According to B2GP-PLYP-D3(BJ)//ωB97X-D3(BJ), gaseous AlF3(thf) (name: trifluoro(tetrahydrofuran)aluminium) (remark: not checked against measurements) has an IE_v of 11.98 eV, an IE_ad (cation made up of loosely associated fragments) of 10.72 eV, an adiabatic EA (anion rearranges during geometry optimization) of 1.19 eV and a vertical detachment energy of the rearranged negative ion of 4.28 eV. At the r2SCAN-D4//ωB97X-D3(BJ) level, gaseous SnH2Et2 (name: diethyldihydridotin) (remark: not checked against measurements) shows an IE_v of 9.00 eV and an adiabatic ionisation potential (AIP) of 8.27 eV. At the CCSD(T)//ωB97X-D3(BJ) level, gaseous B2(OH)4 (name: tetrahydroxydiboron) shows an IE_v of 11.04 eV. According to PBE0-D3(BJ)//ωB97X-D3(BJ), gaseous NbF4(NHMe) (name: tetrafluoro(methylamido)niobium) (remark: not checked against measurements) has an IE_v of 10.24 eV, an EA_vert of 1.00 eV, an adiabatic electron affinity of 1.55 eV and a vertical detachment energy of the anion of 2.10 eV. At the PBE0-D3(BJ)//ωB97X-D3(BJ) level, gaseous Nb(NtBu)F3 (name: (tert-butylimido)trifluoroniobium) (remark: not checked against measurements) shows an IE_v of 9.85 eV, an adiabatic ionisation potential (AIP) of 9.21 eV, an adiabatic electron affinity of 0.78 eV and a vertical detachment energy of the anion of 1.91 eV. At the r2SCAN-D4//ωB97X-D3(BJ) level, gaseous RhOCl2 (name: dichlorooxorhodium) (remark: not checked against measurements) shows an IE_v of 10.08 eV, an EA_vert of 2.53 eV, an adiabatic electron affinity of 3.22 eV and a vertical detachment energy of the anion of 3.79 eV. At the ωB97M-V//ωB97X-D3(BJ) level, gaseous MeCH=NH (name: ethanimine) shows an IE_v of 10.21 eV and an adiabatic ionisation potential (AIP) of 9.38 eV. According to B2GP-PLYP-D3(BJ)//ωB97X-D3(BJ), gaseous CdMe (name: methylcadmium) (remark: not checked against measurements) has an IE_v of 7.06 eV, an adiabatic ionisation potential (AIP) of 7.01 eV, an EA_vert of 0.81 eV, an adiabatic electron affinity of 0.91 eV and a vertical detachment energy of the anion of 0.94 eV. According to ωB97M-V//ωB97X-D3(BJ), gaseous ScCl2(NEtMe) (name: dichloro(ethylmethylamido)scandium) (remark: not checked against measurements) has an IE_v of 8.77 eV, an adiabatic ionization potential with rearrangement of the cation of 7.94 eV, an EA_vert of 0.84 eV, an adiabatic electron affinity of 1.16 eV and a vertical detachment energy of the anion of 1.36 eV. According to PBE0-D3(BJ)//ωB97X-D3(BJ), gaseous Ti(NH2)2(NMe2)2 (name: diamidobis(dimethylamido)titanium) (remark: not checked against measurements) has an IE_v of 7.53 eV, an adiabatic ionisation potential (AIP) of 6.79 eV, an adiabatic electron affinity of 0.25 eV and a vertical detachment energy of the anion of 0.80 eV. According to r2SCAN-D4//ωB97X-D3(BJ), gaseous NiCl2(NCMe) (name: (acetonitrile)dichloronickel) (remark: not checked against measurements) has an IE_v of 9.11 eV, an adiabatic ionisation potential (AIP) of 9.31 eV, an EA_vert of 1.80 eV, an adiabatic electron affinity (anion is a weakly bound complex of fragments) of 2.19 eV and a vertical detachment energy of the anion (weakly bound fragments) of 3.28 eV. According to r2SCAN-D4//ωB97X-D3(BJ), gaseous SiHClI (name: chloroiodosilyl radical) (remark: not checked against measurements) has an IE_v of 8.54 eV, an EA_vert of 1.49 eV, an adiabatic electron affinity of 2.39 eV and a vertical detachment energy of the anion of 2.96 eV. According to PBE0-D3(BJ)//ωB97X-D3(BJ), gaseous BH2(AsH3) (name: (arsine)dihydridoboron) (remark: not checked against measurements; the neutral has a lower form) has an IE_v of 6.84 eV, an adiabatic ionisation potential (AIP) of 6.66 eV and an adiabatic EA (anion rearranges during geometry optimization) of 3.35 eV. According to B2GP-PLYP-D3(BJ)//ωB97X-D3(BJ), gaseous SnCl3(NH2) (name: amidotrichlorotin) (remark: not checked against measurements) has an IE_v of 10.69 eV, an adiabatic ionisation potential (AIP) of 9.68 eV, an EA_vert of 0.72 eV, an adiabatic electron affinity of 2.02 eV and a vertical detachment energy of the anion of 3.52 eV. According to CCSD(T)//ωB97X-D3(BJ), gaseous CI4 (name: tetraiodomethane) has an IE_v of 9.01 eV. At the B2GP-PLYP-D3(BJ)//ωB97X-D3(BJ) level, gaseous GeH2(NMe2)2 (name: bis(dimethylamino)germane) (remark: not checked against measurements) shows an IE_v of 8.10 eV and an adiabatic ionisation potential (AIP) of 7.40 eV. According to r2SCAN-D4//ωB97X-D3(BJ), gaseous HNsBu2 (name: di-sec-butylamine) (remark: this method's mean absolute error is over its lab check's limit) has an IE_v of 7.98 eV. At the r2SCAN-D4//ωB97X-D3(BJ) level, gaseous Si(CF3) (name: (trifluoromethyl)silicon) (remark: not checked against measurements) shows an IE_v of 8.62 eV, an adiabatic ionization potential with rearrangement of the cation of 6.76 eV, an EA_vert of 1.86 eV and a vertical detachment energy of the anion of 2.14 eV. At the PBE0-D3(BJ)//ωB97X-D3(BJ) level, gaseous GaCl2(OSiMe3) (name: dichloro(trimethylsiloxo)gallium) (remark: not checked against measurements) shows an IE_v of 10.03 eV, an adiabatic ionisation potential (AIP) of 9.16 eV, an EA_vert of 0.28 eV, an adiabatic electron affinity of 1.67 eV and a vertical detachment energy of the anion of 3.18 eV. According to B2GP-PLYP-D3(BJ)//ωB97X-D3(BJ), gaseous GaMe2(NHtBu) (name: (tert-butylamido)dimethylgallium) has an IE_v of 8.27 eV. According to CCSD(T)//ωB97X-D3(BJ), gaseous MoF5 (name: molybdenum pentafluoride) (remark: not checked against measurements; a large triples correction) has an IE_v of 10.38 eV and a vertical detachment energy of the anion of 3.92 eV. At the B2GP-PLYP-D3(BJ)//ωB97X-D3(BJ) level, gaseous Rh(allyl)3 (name: tris(allyl)rhodium) (remark: not checked against measurements; spin-contaminated) shows an IE_v of 7.92 eV. At the CCSD(T)//ωB97X-D3(BJ) level, gaseous SrH (name: strontium monohydride) (remark: not checked against measurements) shows an IE_v of 5.30 eV, an adiabatic ionisation potential (AIP) of 5.28 eV, an EA_vert of 0.89 eV, an adiabatic electron affinity of 0.93 eV and a vertical detachment energy of the anion of 0.95 eV. At the B2GP-PLYP-D3(BJ)//ωB97X-D3(BJ) level, gaseous Mo(cod)(CO) (name: carbonyl(1,5-cyclooctadiene)molybdenum) (remark: not checked against measurements) shows an IE_v of 6.31 eV and an adiabatic ionisation potential (AIP) of 5.96 eV. At the CCSD(T)//ωB97X-D3(BJ) level, gaseous WBr (name: tungsten monobromide) (remark: not checked against measurements; includes a large, rough spin-orbit shift) shows an IE_v of 7.92 eV, an adiabatic ionisation potential (AIP) of 7.79 eV and an EA_vert of 1.67 eV. According to CCSD(T)//ωB97X-D3(BJ), gaseous AlMe(NMe2) (name: (dimethylamido)(methyl)aluminium) (remark: not checked against measurements) has an IE_v of 7.14 eV, an adiabatic ionisation potential (AIP) of 6.27 eV, an EA_vert of 0.73 eV, an adiabatic electron affinity of 1.07 eV and a vertical detachment energy of the anion of 1.30 eV. According to CCSD(T)//ωB97X-D3(BJ), gaseous PH(OMe) (name: hydrido(methoxo)phosphorus) (remark: not checked against measurements) has an IE_v of 8.09 eV, an adiabatic ionisation potential (AIP) of 7.83 eV, an EA_vert of 0.52 eV, an adiabatic electron affinity of 0.84 eV and a vertical detachment energy of the anion of 1.07 eV. At the CCSD(T)//ωB97X-D3(BJ) level, gaseous GaCl2(NMe2) (name: dichloro(dimethylamido)gallium) shows an IE_v of 8.93 eV. At the B2GP-PLYP-D3(BJ)//ωB97X-D3(BJ) level, gaseous Co(tmeda) (name: (tetramethylethylenediamine)cobalt) (remark: not checked against measurements; a ground state's spin is unsure; an electronic state is unsure; not a one-electron transition, so may not be a spectrum's first strong band) shows an IE_v of 4.06 eV. According to PBE0-D3(BJ)//ωB97X-D3(BJ), gaseous SnEt (name: ethyltin) (remark: not checked against measurements) has an IE_v of 6.73 eV, an adiabatic ionisation potential (AIP) of 6.70 eV, an EA_vert of 0.94 eV, an adiabatic electron affinity of 0.99 eV and a vertical detachment energy of the anion of 1.00 eV. According to CCSD(T)//ωB97X-D3(BJ), gaseous SeOF (name: fluorooxoselenium) (remark: not checked against measurements) has an IE_v of 9.82 eV, an adiabatic ionisation potential (AIP) of 9.73 eV, an EA_vert of 1.51 eV and a vertical detachment energy of the anion of 1.95 eV. According to B2GP-PLYP-D3(BJ)//ωB97X-D3(BJ), gaseous NiBr(NH2) (name: amidobromonickel) (remark: not checked against measurements; lacks the spin-orbit correction) has an IE_v of 9.68 eV.